Computed values

| Formula | System | Functional | DOS near E_F (about ±0.2 eV) [states/eV per atom] |
|---|---|---|---|
| Pb3Sn | (0001) film, about 11 Å thick, with Cu for the outermost Pb | DFT-LDA | 0.526 |
| Rh (rhodium) | (001) slab, 9.5 Å thick | DFT (PBEsol) | 1.499 |